Simulation summary

Ni6PtZn2 (#12), (1 0 0)-oriented surface, 11.3 Å film
functional: HISS
computed band gap: 0.00 eV

barium metaantimonate (#162)
functional: DFT-r2SCAN
elastic constant C44: 35.54 GPa
Poisson's ratio (Hill average): 0.304
longitudinal speed of sound in a polycrystal: 5.288 km/s
transverse speed of sound in a polycrystal: 2.805 km/s
elastic Debye temperature: 371.8 K